DFT results

[r2SCAN meta-GGA] K4Na4AsPCl2 (Pm) (remark: doubtful: it includes the strain energy of another functional's geometry): ΔE_mix vs. Pmn21 K2Na2PCl and Pmn21 K2Na2AsCl = 0.314 meV per atom